| Crystal | Symmetry | Method | Result |
|---|---|---|---|
| CoAsO₂Cl | P2₁/m, no. 11 | r2SCAN+U | Bader volume averaged over Co sites 10.4 Å3; Bader volume averaged over As sites 14.9 Å3; Bader volume averaged over O sites 11.9 Å3; Bader volume averaged over Cl sites 24.8 Å3 |
| Ni₂Ga | P3̄m1, no. 164 | r2SCAN | Bader volume averaged over Ni sites 11.4 Å3; Bader volume averaged over Ga sites 11.3 Å3 |
| YCoB₄ | I4/mmm, no. 139 | r2SCAN | Bader volume averaged over Y sites 13.0 Å3; Bader volume averaged over Co sites 11.2 Å3; Bader volume averaged over B sites 8.8 Å3 |
| La2IrPt | Amm2 | r2SCAN | Bader volume averaged over La sites 21.4 Å3; Bader volume averaged over Ir sites 28.0 Å3; Bader volume averaged over Pt sites 27.5 Å3 |
| KNaY₂Cl₈ | P2/m, no. 10 | r2SCAN+rVV10 | Bader volume averaged over K sites 20.0 Å3; Bader volume averaged over Na sites 9.5 Å3; Bader volume averaged over Y sites 14.2 Å3; Bader volume averaged over Cl sites 35.2 Å3 |
| TiGeSb | P4/nmm, no. 129 | r2SCAN | Bader volume averaged over Ti sites 11.0 Å3; Bader volume averaged over Ge sites 19.1 Å3; Bader volume averaged over Sb sites 26.3 Å3 |
| Zn₄MnSe₅ | I4̄, no. 82 | r2SCAN+rVV10 | Bader volume averaged over Zn sites 14.5 Å3; Bader volume averaged over Mn sites 15.2 Å3; Bader volume averaged over Se sites 31.2 Å3 |
| Ti₄Co₅Zn | P4/mmm, no. 123 | r2SCAN | Bader volume averaged over Ti sites 9.7 Å3; Bader volume averaged over Co sites 15.7 Å3; Bader volume averaged over Zn sites 12.3 Å3 |
| Ti₂Rh₃Ga | P3̄m1, no. 164 | r2SCAN | Bader volume averaged over Ti sites 9.3 Å3; Bader volume averaged over Rh sites 18.4 Å3; Bader volume averaged over Ga sites 11.9 Å3 |
| Rh₂RuO₆ | P4₂/mnm, no. 136 | r2SCAN | Bader volume averaged over Rh sites 10.9 Å3; Bader volume averaged over Ru sites 10.2 Å3; Bader volume averaged over O sites 10.2 Å3 |
| Fe₄ZnN | C2/c, no. 15 | r2SCAN | Bader volume averaged over Fe sites 11.3 Å3; Bader volume averaged over Zn sites 13.1 Å3; Bader volume averaged over N sites 8.6 Å3 |
| B2 EuCd | - | r2SCAN | Bader volume averaged over Eu sites 23.8 Å3; Bader volume averaged over Cd sites 35.9 Å3 |
| NiP3O9 | P-1 | r2SCAN+U | Bader volume averaged over Ni sites 8.7 Å3; Bader volume averaged over P sites 2.9 Å3; Bader volume averaged over O sites 15.5 Å3 |
| YMgAgGa | F4̄3m, no. 216 | r2SCAN | Bader volume averaged over Y sites 16.2 Å3; Bader volume averaged over Mg sites 6.8 Å3; Bader volume averaged over Ag sites 29.1 Å3; Bader volume averaged over Ga sites 30.1 Å3 |
| Ag3ZnSn | P21/m | r2SCAN | Bader volume averaged over Ag sites 18.7 Å3; Bader volume averaged over Zn sites 14.4 Å3; Bader volume averaged over Sn sites 23.3 Å3 |
| Ba₃VS₅ | Pnma, no. 62 | r2SCAN+rVV10 | Bader volume averaged over Ba sites 26.6 Å3; Bader volume averaged over V sites 9.8 Å3; Bader volume averaged over S sites 31.4 Å3 |
| Sc₅CS₅ | C2/m, no. 12 | r2SCAN | Bader volume averaged over Sc sites 10.1 Å3; Bader volume averaged over C sites 19.8 Å3; Bader volume averaged over S sites 25.8 Å3 |
| CsYGeS₃ | P2₁/m, no. 11 | r2SCAN+rVV10 | Bader volume averaged over Cs sites 36.6 Å3; Bader volume averaged over Y sites 14.3 Å3; Bader volume averaged over Ge sites 18.1 Å3; Bader volume averaged over S sites 33.0 Å3 |
| Co₃OF₅ | P2₁, no. 4 | r2SCAN+U | Bader volume averaged over Co sites 8.8 Å3; Bader volume averaged over O sites 13.1 Å3; Bader volume averaged over F sites 12.4 Å3 |
| Cd₃V₄(PO₄)₆ | P1̄, no. 2 | r2SCAN+U | Bader volume averaged over Cd sites 14.4 Å3; Bader volume averaged over V sites 8.2 Å3; Bader volume averaged over P sites 2.7 Å3; Bader volume averaged over O sites 14.2 Å3 |
| Pt6CuSb | P4/mmm | r2SCAN | Bader volume averaged over Pt sites 16.5 Å3; Bader volume averaged over Cu sites 10.1 Å3; Bader volume averaged over Sb sites 14.8 Å3 |
| Hg-1223 (Ba₂Ca₂Cu₃HgO₈) | - | r2SCAN+U | Bader volume averaged over Ba sites 24.0 Å3; Bader volume averaged over Ca sites 11.1 Å3; Bader volume averaged over Cu sites 10.7 Å3; Bader volume averaged over Hg sites 31.7 Å3; Bader volume averaged over O sites 13.1 Å3 |
| Rb₃InBr₆ | P2₁/c, no. 14 | r2SCAN+rVV10 | Bader volume averaged over Rb sites 29.2 Å3; Bader volume averaged over In sites 15.1 Å3; Bader volume averaged over Br sites 42.9 Å3 |
| K₂SnHCl₅ | Cmc2₁, no. 36 | r2SCAN+rVV10 | Bader volume averaged over K sites 20.3 Å3; Bader volume averaged over Sn sites 22.6 Å3; Bader volume averaged over H sites 3.9 Å3; Bader volume averaged over Cl sites 33.1 Å3 |
| CsBa₂Fe₂F₁₁ | I4/mmm, no. 139 | r2SCAN+U | Bader volume averaged over Cs sites 36.9 Å3; Bader volume averaged over Ba sites 22.9 Å3; Bader volume averaged over Fe sites 7.2 Å3; Bader volume averaged over F sites 15.2 Å3 |
| Cs₂Ac₂ZrSe₆ | C2/m, no. 12 | r2SCAN+rVV10 | Bader volume averaged over Cs sites 39.7 Å3; Bader volume averaged over Ac sites 26.1 Å3; Bader volume averaged over Zr sites 13.9 Å3; Bader volume averaged over Se sites 40.5 Å3 |
| Rb₃Os₂Br₉ | P6₃/mmc, no. 194 | r2SCAN+rVV10 | Bader volume averaged over Rb sites 27.9 Å3; Bader volume averaged over Os sites 15.5 Å3; Bader volume averaged over Br sites 33.6 Å3 |
| Na₂Cr₂US₆ | C2/m, no. 12 | r2SCAN | Bader volume averaged over Na sites 9.5 Å3; Bader volume averaged over Cr sites 10.0 Å3; Bader volume averaged over U sites 18.9 Å3; Bader volume averaged over S sites 29.0 Å3 |
| RbNaB2Br8 | R-3 | r2SCAN+rVV10 | Bader volume averaged over Rb sites 28.2 Å3; Bader volume averaged over Na sites 10.0 Å3; Bader volume averaged over B sites 4.5 Å3; Bader volume averaged over Br sites 36.2 Å3 |
| MnVF₅ | Immm, no. 71 | r2SCAN+U | Bader volume averaged over Mn sites 11.1 Å3; Bader volume averaged over V sites 7.6 Å3; Bader volume averaged over F sites 15.4 Å3 |
| K₂NaAg₃(CN)₆ | P3̄1m, no. 162 | r2SCAN | Bader volume averaged over K sites 20.5 Å3; Bader volume averaged over Na sites 8.8 Å3; Bader volume averaged over Ag sites 25.4 Å3; Bader volume averaged over C sites 13.7 Å3; Bader volume averaged over N sites 22.9 Å3 |
| Cs2PaNpS4 | P2/m | r2SCAN+rVV10 | Bader volume averaged over Cs sites 35.3 Å3; Bader volume averaged over Pa sites 21.3 Å3; Bader volume averaged over Np sites 21.7 Å3; Bader volume averaged over S sites 30.4 Å3 |